When a Ga atom (neighbours O at 1.84, 1.87 and 1.87 Å; nearest metal Ga at 3.17 Å; 1.9 Å from the defect) with the most spin in its sphere at an O vacancy (charge +1; the missing O was bonded to 1 In, 1 Ga and 1 Zn; nearest metals Ga at 1.9 Å, Zn at 2.5 Å, In at 2.6 Å, In at 3.1 Å and Ga at 3.4 Å) in amorphous In-Ga-Zn oxide (In:Ga:Zn = 3:2:1) is calculated with LAK on r2SCAN geometries (remark: a learned potential made the glass; it may ionize in a larger cell; this form is never the stable one in HSE06), the atomic s spin population ρs in the PAW sphere is 0.134 electrons, the spin-up minus spin-down p occupancy of the atom's PAW sphere is 0.112 electrons and the d spin density integrated over the atom's PAW sphere is 0.001 electrons.

When an In atom (neighbours O at 2.14, 2.15, 2.27 and 2.30 Å; nearest metal Zn at 3.29 Å; 2.18 Å from the defect) with the most spin in its sphere at an O vacancy (charge +1; the missing O was bonded to 1 In and 3 Zn; nearest metals In at 2.2 Å, Zn at 2.2 Å, Zn at 2.3 Å, Zn at 2.5 Å and Zn at 3.7 Å) in amorphous In-Ga-Zn-O (In:Ga:Zn = 2:1:2) is calculated with LAK on r2SCAN geometries (remark: a learned potential made the glass; it may ionize in a larger cell; this form is never the stable one in HSE06), the atomic s spin population ρs in the PAW sphere is 0.163 electrons, the spin-up minus spin-down p occupancy of the atom's PAW sphere is 0.074 electrons and the d spin density integrated over the atom's PAW sphere is -0.003 electrons.

We ran HSE06 on r2SCAN geometries on an O atom (neighbours Ga at 1.87 Å (which has 3 O), Ga at 1.88 Å (4 O), Ga at 1.89 Å (4 O); 3.4 Å from the defect) at an O vacancy holding one H (charge 0; as H on metal; the missing O was bonded to 3 Ga; nearest metals Ga at 1.7 Å, Ga at 1.9 Å, Ga at 2.5 Å, Ga at 3.3 Å and Ga at 3.3 Å) in a-Ga₂O₃ (remark: a learned potential made the glass; this form is never the stable one in HSE06) and found that its atomic s spin population ρs in the PAW sphere is 0.010 electrons and its spin-up minus spin-down p occupancy of the atom's PAW sphere is 0.050 electrons.

We ran LAK on r2SCAN geometries on an O atom (neighbours Zn at 2.04 Å (which has 4 O), In at 2.21 Å (5 O), In at 2.26 Å (5 O), In at 2.34 Å (6 O); 3.02 Å from the defect) at an O vacancy (charge +1; the missing O was bonded to 2 In and 3 Zn; nearest metals Zn at 1.9 Å, In at 2.2 Å, Zn at 2.4 Å, Zn at 2.6 Å and In at 2.6 Å) in amorphous In-Zn oxide (In:Zn = 1:1) (remark: a learned potential made the glass; it may ionize in a larger cell; this form is never the stable one in HSE06) and found that its atomic s spin population ρs in the PAW sphere is 0.005 electrons and its spin-up minus spin-down p occupancy of the atom's PAW sphere is 0.047 electrons.

We ran LAK on r2SCAN geometries on a Zn atom (neighbours O at 1.96, 1.98, 2.01 and 2.12 Å; H at 1.76 Å; nearest metal Zn at 2.68 Å; 1.76 Å from the defect) at interstitial H (charge 0; as H on metal; nearest metals Zn at 1.7 Å, Zn at 1.8 Å, Zn at 2.9 Å, Zn at 3.2 Å and Zn at 3.2 Å) in amorphous In-Zn oxide (In:Zn = 1:5) (remark: a learned potential made the glass; this form is never the stable one in HSE06) and found that its atomic s spin population ρs in the PAW sphere is -0.009 electrons, its spin-up minus spin-down p occupancy of the atom's PAW sphere is -0.003 electrons and its d spin density integrated over the atom's PAW sphere is 0.071 electrons.

We ran LAK on r2SCAN geometries on an In atom (neighbours O at 2.05, 2.08, 2.10 and 2.24 Å; nearest metal Ga at 2.94 Å; 2.4 Å from the defect) at an O vacancy (charge +1; the missing O was bonded to 2 In and 1 Ga; nearest metals In at 1.1 Å, In at 2.4 Å, Ga at 2.9 Å, Ga at 3.3 Å and Zn at 3.7 Å) in amorphous InGaZnO4 (cooled at 270 K/ps) (remark: a learned potential made the glass; the structure isn't a minimum in HSE06; this form is never the stable one in HSE06) and found that its atomic s spin population ρs in the PAW sphere is 0.038 electrons, its spin-up minus spin-down p occupancy of the atom's PAW sphere is 0.044 electrons and its d spin density integrated over the atom's PAW sphere is 0.009 electrons.

When an O atom (neighbours Ga at 1.88 Å (which has 4 O), In at 2.15 Å (3 O), In at 2.24 Å (5 O), In at 2.52 Å (6 O); 3.09 Å from the defect) at an O vacancy (charge +1; the missing O was bonded to 2 In and 1 Zn; nearest metals In at 1.5 Å, In at 2.5 Å, Zn at 2.7 Å, Ga at 3.2 Å and In at 3.5 Å) in amorphous In-Ga-Zn-O (In:Ga:Zn = 3:1:1) is calculated with HSE06 on r2SCAN geometries (remark: a learned potential made the glass; this form is never the stable one in HSE06), the atomic s spin population ρs in the PAW sphere is 0.006 electrons and the spin-up minus spin-down p occupancy of the atom's PAW sphere is 0.057 electrons.

When an O atom (neighbours Ga at 1.85 Å (which has 4 O), Ga at 1.89 Å (4 O), In at 2.06 Å (4 O); 2.78 Å from the defect) at an O vacancy (charge +1; the missing O was bonded to 2 In and 1 Ga; nearest metals Ga at 2.0 Å, In at 2.1 Å, In at 2.2 Å, Ga at 3.7 Å and In at 3.7 Å) in amorphous indium gallium oxide with an atomic In:Ga ratio of 1:1 is calculated with DFT-r2SCAN (remark: a learned potential made the glass; this form is never the stable one in HSE06), the atomic s spin population ρs in the PAW sphere is 0.006 electrons and the spin-up minus spin-down p occupancy of the atom's PAW sphere is 0.038 electrons.

When an O atom (neighbours Ga at 1.86 Å (which has 3 O), Ga at 1.92 Å (4 O), In at 2.19 Å (5 O); H at 2.24 Å; 1.88 Å from the defect) at an O vacancy holding one H (charge 0; as H on metal; the missing O was bonded to 3 Ga; nearest metals Ga at 1.9 Å, Ga at 1.9 Å, Ga at 2.5 Å, Ga at 3.3 Å and Ga at 3.3 Å) in amorphous In-Ga-Zn-O (In:Ga:Zn = 1:3:2) is calculated with LAK on r2SCAN geometries (remark: a learned potential made the glass; this form is never the stable one in HSE06), the atomic s spin population ρs in the PAW sphere is 0.008 electrons and the spin-up minus spin-down p occupancy of the atom's PAW sphere is 0.061 electrons.

We ran HSE06 on r2SCAN geometries on an In atom (neighbours O at 2.07, 2.08, 2.11 and 2.12 Å; nearest metal Zn at 2.91 Å; 4.34 Å from the defect) at an O vacancy holding one H (charge 0; as H on metal; the missing O was bonded to 1 In, 1 Ga and 2 Zn; nearest metals In at 2.0 Å, In at 2.0 Å, Zn at 2.1 Å, Ga at 2.6 Å and Zn at 3.3 Å) in amorphous In-Ga-Zn oxide (In:Ga:Zn = 1:1:2) (remark: a learned potential made the glass; it may ionize in a larger cell; this form is never the stable one in HSE06) and found that its atomic s spin population ρs in the PAW sphere is 0.005 electrons, its spin-up minus spin-down p occupancy of the atom's PAW sphere is 0.001 electrons and its d spin density integrated over the atom's PAW sphere is 0.000 electrons.

We ran LAK on r2SCAN geometries on an In atom (neighbours O at 2.07, 2.09, 2.16 and 2.51 Å; nearest metal Ga at 2.96 Å; 2.2 Å from the defect) at an O vacancy holding one H (charge 0; as H on metal; the missing O was bonded to 2 In, 1 Ga and 1 Zn; nearest metals Zn at 2.1 Å, In at 2.2 Å, In at 2.2 Å, Ga at 2.2 Å and Zn at 3.4 Å) in amorphous In-Ga-Zn-O (In:Ga:Zn = 2:1:3) (remark: a learned potential made the glass; this form is never the stable one in HSE06) and found that its atomic s spin population ρs in the PAW sphere is 0.046 electrons, its spin-up minus spin-down p occupancy of the atom's PAW sphere is 0.071 electrons and its d spin density integrated over the atom's PAW sphere is 0.009 electrons.

We ran HSE06 on r2SCAN geometries on an O atom (neighbours Ga at 1.81 Å (which has 5 O), Ga at 1.89 Å (3 O), Ga at 2.09 Å (5 O); 3.28 Å from the defect) at an O vacancy holding one H (charge 0; as H on metal; the missing O was bonded to 3 Ga; nearest metals Ga at 1.9 Å, Ga at 1.9 Å, Ga at 2.0 Å, Ga at 3.1 Å and Ga at 3.6 Å) in amorphous indium gallium oxide with an atomic In:Ga ratio of 1:5 (remark: a learned potential made the glass; this form is never the stable one in HSE06) and found that its atomic s spin population ρs in the PAW sphere is 0.004 electrons and its spin-up minus spin-down p occupancy of the atom's PAW sphere is 0.047 electrons.